Q: What does PBE+D3(BJ) give for Au$_{2}$Cu [P$\bar{3}$m1] (under biaxial strain of -0.75% in the (0001) plane)?
A: The calculated electronic band gap is 0.0 eV.

Q: What does PBE0@PBE give for Ge$_{2}$SiN$_{4}$ [R3m] (under biaxial strain of +4.5% in the (11$\bar{2}$0) plane)?
A: The calculated electronic band gap is 3.2 eV.

Task: estimate the HSE06@PBE result for a sheet of WSe2.
Answer: calculated electronic band gap 2.1 eV

Q: What does DFT (PBEsol) give for GeSi4C5 [I-4] (on the lattice of SnSi4C5)?
A: The calculated electronic band gap is 1.4 eV.

Q: What does DFT (PBEsol) give for CrN [P6$_{3}$mc]?
A: The calculated electronic band gap is 0.0 eV.

Task: estimate the rSCAN result for BaPbTi2O6 [Amm2] (on the lattice of BaPbZr2O6).
Answer: calculated electronic band gap 2.8 eV

Q: What does HSE06@PBE give for ordered Hg$_{0.5}$Zn$_{0.5}$S [P3m1]?
A: The calculated electronic band gap is 1.5 eV.

Q: What does DFT-LDA give for herzenbergite (SnS) (under biaxial strain of +1.2% in the (100) plane)?
A: The calculated electronic band gap is 0.7 eV.
Experiment gives unstrained SnS (orthorhombic, Pnma) a band gap of 1.08 eV (single crystal, 300 K, indirect, optical absorption).

Q: What does HSE06@PBE give for MgCdSSe [R3m]?
A: The calculated electronic band gap is 1.6 eV.

Q: What does DFT (PBEsol) give for ordered Hf$_{0.5}$Ti$_{0.5}$O$_{2}$ [C2/m]?
A: The calculated electronic band gap is 2.7 eV.
In experiments on Hf0.5Ti0.5O2 (orthorhombic, Pbcn), the optical gap is 3.42 eV (film, annealed, indirect allowed transition, XPS Hf:Ti 0.38:0.62, optical absorption).

Q: What does PBE+D3 give for Si$_{2}$Sb$_{2}$O [I4/mmm]?
A: The calculated electronic band gap is 0.0 eV.

Task: estimate the revTPSS result for Sc$_{3}$InGaN$_{5}$ [R3m].
Answer: calculated electronic band gap 1.1 eV